Relaxed structures from a DFT study of Fe on Ga's site next to S on O's site in Ga2O3 (C2/m); on the O site with 3 Ga at a mean 1.91 Å and the Ga site with 6 O at a mean 2.00 Å

They can include metastable forms, forms that only their symmetry keeps from distorting, and reference structures, such as a clean host or a free molecule. Many lattices were held, and may come from another functional. Learned potentials proposed many of the starting structures, and made any amorphous part.

A supercell with the defect (1 Fe, 67 Ga, 101 O and 1 S atoms, net moment 5 μB), relaxed in HSE06:
170
Lattice="-3.3507 -4.5598 -11.2842 -1.3888 -12.1593 5.641 -10.8679 6.0797 -5.6454" pbc="T T T"
Ga -13.515 1.526 -15.265
O -13.082 -4.554 -13.497
O -13.075 -1.524 -13.493
O -13.052 1.519 -13.497
Ga -10.187 -3.053 -12.942
Ga -10.183 -0.018 -12.948
O -9.195 -4.571 -12.654
O -9.197 -1.537 -12.647
Ga -13.424 -6.071 -12.346
Ga -13.431 -3.04 -12.336
Ga -13.414 -0.003 -12.344
O -11.536 -6.071 -11.665
O -11.53 -3.044 -11.652
O -11.521 -0.008 -11.655
O -5.386 -4.565 -11.65
O -13.577 -7.604 -10.928
O -7.439 -6.087 -10.924
O -13.583 -4.557 -10.927
O -7.448 -3.052 -10.917
O -13.58 -1.52 -10.929
Ga -11.712 -7.586 -10.256
Ga -5.531 -6.067 -10.257
Ga -11.69 -4.553 -10.253
Ga -11.68 1.517 -10.251
Ga -11.709 -10.656 -10.246
Ga -5.547 -3.039 -10.234
Ga -11.692 -1.523 -10.248
O -9.808 -7.561 -9.981
Ga -8.872 -9.12 -9.908
O -3.619 -6.067 -9.934
O -9.779 -4.559 -9.916
O -9.782 -1.524 -9.912
O -9.771 1.515 -9.918
Ga -8.777 -6.073 -9.626
Ga -8.792 -3.041 -9.624
Ga -8.803 -0.009 -9.598
O -12.035 -12.168 -9.076
O -12.016 -9.122 -9.096
O -5.801 -7.573 -9.115
O -12.044 -6.07 -9.092
O -5.887 -4.555 -9.085
O -12.034 -3.039 -9.085
O -5.889 -1.524 -9.068
O -12.023 0 -9.095
O -12.009 3.04 -9.095
S -7.882 -9.132 -7.964
O -8.324 -3.012 -7.855
O -8.337 -12.22 -7.823
O -8.338 -6.019 -7.846
O -8.321 0.008 -7.838
Ga -5.444 -13.68 -7.3
Ga -5.472 -10.637 -7.301
Ga -11.576 -9.132 -7.32
Ga -5.468 -7.6 -7.302
Ga -11.592 -6.063 -7.321
Ga -5.436 -4.558 -7.31
Ga -11.571 -3.033 -7.314
Ga -5.432 -1.521 -7.296
Ga -11.558 0.004 -7.324
Ga -11.551 3.039 -7.322
O -4.464 -12.158 -7.009
O -10.583 -10.651 -7.022
O -4.475 -9.12 -7.003
O -10.608 -7.595 -7.042
O -4.456 -6.08 -7.018
O -10.586 -4.554 -7.018
O -4.442 -3.041 -7.019
O -10.576 -1.518 -7.032
O -10.567 1.519 -7.036
O -10.57 4.562 -7.032
Ga -8.668 -13.73 -6.682
Ga -8.667 -4.508 -6.686
Ga -2.532 -3.042 -6.692
Ga -8.668 -1.504 -6.685
Ga -8.665 1.523 -6.673
Ga -8.702 -10.751 -6.576
Fe -8.726 -7.485 -6.587
O -6.778 -13.702 -5.993
O -12.898 -9.123 -6.013
O -12.906 -6.076 -6.004
O -6.773 -4.539 -6.012
O -6.773 -1.513 -6.004
O -6.774 1.52 -5.989
O -6.745 -10.709 -5.92
O -6.737 -7.542 -5.919
O -2.695 -4.556 -5.301
O -8.829 -3.027 -5.287
O -2.696 -1.52 -5.28
O -8.83 0 -5.278
O -8.829 3.04 -5.274
O -8.844 -12.192 -5.245
O -8.827 -9.147 -5.229
O -8.835 -6.01 -5.228
Ga -6.916 -12.167 -4.561
Ga -6.943 -9.121 -4.552
Ga -13.063 -7.6 -4.604
Ga -6.918 -6.072 -4.573
Ga -6.931 -3.03 -4.609
Ga -6.944 0 -4.588
Ga -6.94 3.035 -4.588
O -5.024 -15.197 -4.266
O -11.146 -7.599 -4.285
O -5.015 -6.068 -4.253
O -11.166 -4.554 -4.266
O -5.023 -3.03 -4.283
O -11.138 -1.535 -4.297
O -5.033 0.003 -4.268
O -11.137 1.523 -4.305
O -5.012 -12.169 -4.235
O -5.032 -9.123 -4.243
Ga -4.032 -13.686 -3.968
Ga -4.038 -10.64 -3.969
Ga -10.178 -9.127 -3.955
Ga -4.046 -7.6 -3.985
Ga -10.189 -6.069 -3.953
Ga -4.03 -4.548 -4.011
Ga -10.161 -3.045 -3.984
Ga -4.039 -1.511 -3.991
Ga -10.18 -0.004 -3.987
Ga -10.174 3.045 -3.982
O -7.281 -4.545 -3.45
O -7.284 -10.647 -3.399
O -7.289 -7.591 -3.404
O -7.285 -1.523 -3.438
O -7.288 1.516 -3.431
O -3.541 -4.555 -2.259
O -3.564 -13.683 -2.199
O -3.58 -10.638 -2.193
O -9.717 -9.122 -2.191
O -3.58 -7.608 -2.211
O -9.713 -6.078 -2.194
O -9.716 -3.039 -2.209
O -3.577 -1.517 -2.219
O -3.583 1.49 -2.202
Ga -6.834 -4.556 -1.687
Ga -6.831 -1.53 -1.663
Ga -6.819 -10.639 -1.636
Ga -6.818 -7.592 -1.638
O -5.832 -12.163 -1.359
O -5.835 -9.115 -1.351
O -5.827 -6.064 -1.383
O -11.969 -4.561 -1.375
O -5.828 -3.046 -1.391
Ga -3.896 -6.074 -1.097
Ga -10.059 -4.555 -1.051
Ga -3.896 -3.045 -1.098
Ga -3.924 -12.159 -1.043
Ga -3.928 -9.116 -1.036
Ga -10.055 -7.603 -1.042
Ga -3.933 -0.02 -1.04
O -2.037 -9.118 -0.363
O -8.174 -7.607 -0.361
O -2.026 -6.081 -0.39
O -8.161 -4.556 -0.377
O -2.022 -3.034 -0.39
O -4.067 -4.556 0.242
O -4.092 -10.639 0.372
O -4.087 -7.591 0.37
O -10.22 -6.074 0.359
Ga -2.184 -7.615 1.03
Ga -2.177 -4.559 1.026
Ga -2.208 -10.639 1.056
O -6.454 -6.119 1.311
O -6.418 -9.118 1.385
Ga -5.433 -10.639 1.667
Ga -5.417 -7.602 1.681
O -2.536 -12.165 2.205
O -2.546 -9.123 2.209
O -2.437 -6.107 2.168
Ga -2.086 -12.16 3.98
